First-principles data

CoNiF2Br2 (Pm) was studied in HISS (remark: doubtful: it includes the strain energy of another functional's geometry), where its mixing enthalpy with respect to P21/m CoFBr and P21/m NiFBr equals 0.512 meV per atom.

Within LDA, Rb2PbSb2 (Ibam) (remark: doubtful: the gap is so narrow that the bands may be inverted) is found to have a hole effective mass (harmonic mean over directions) of 0.861 m_0.

Mg2CoAl3 (P6_3/mmc) was studied in WC, where its density of states within about 0.4 eV of the Fermi energy equals 0.503 states/eV per atom.

RuIr2Zn6Pd3 (Cmmm) was studied in HSE06, where its computed band gap equals 0.00 eV.

Within r2SCAN, ordered GaP0.75As0.25 (R3m) is found to have a computed smallest direct gap of 1.668 eV.

RuB2 (Pmmn) (+1% biaxial strain in the (100) plane) was studied in MACE-MPA-0 (machine-learned potential), where its energy relative to the unstrained structure equals 3.487 meV per atom and its mean in-plane stress (negative in compression) equals 6.160 GPa.

Within r2SCAN, V2Al (I4/mmm) (remark: without LO-TO splitting) is found to have an ω_max(Γ) of 356 cm^-1.

MgBeZn2Se4 (P3m1) was studied in r2SCAN+D3(BJ)-ATM, where its hole effective mass (harmonic mean over directions) equals 0.452 m_0.

Within SevenNet-0 (machine-learned potential), HfZr2PtS8 (C2/m) is found to have a B0 of 35 GPa.

SrPdF6 (Fm-3m) was studied in PBEsol, where its volume per atom equals 19.6 Å³/atom.

Within PBEsol, Ni2Al (I4/mmm) (at the lattice parameters of Pt2Al) is found to have a ρλ perpendicular to the c-axis of 9.514 10⁻¹⁶ Ω m² and a ρ0λ along c of 9.336 10⁻¹⁶ Ω m².

CaHfNbIr2 (I-4m2) was studied in r2SCAN, where its ρ0λ along c equals 15.98 10⁻¹⁶ Ω m².

Within r2SCAN+rVV10, LaNiAgGa (R3m) (on the lattice of LaNiCuGa) is found to have a density of states within about 0.2 eV of the Fermi energy of 0.660 states/eV per atom and a mean Fermi speed of 4.018 10⁵ m/s.

Within PET-OMAD-S (machine-learned potential), PdTeSe4 (P2/m) is found to have a B0 of 29 GPa.

WPd2 (Immm) was studied in HSEsol, where its lowest optical-branch frequency at the BZ center (negative for an imaginary mode) equals 124.1 cm^-1.

Sc2InN3 (I4/mmm) was studied in GW (G0W0 from HSE06), where its computed band gap equals 1.72 eV.